## CoAuAg6In4 [Cm]
PBEsol results
average DOS within approximately ±0.4 eV of the Fermi level: 0.515 states/eV per atom
spin polarization ratio near the Fermi energy: -35.12 %
maximum local spin moment: 1.078 μB

## trigonal Sn4Pb9Si3 [P3m1]
PBEsol results
average DOS within approximately ±0.4 eV of the Fermi level: 0.333 states/eV per atom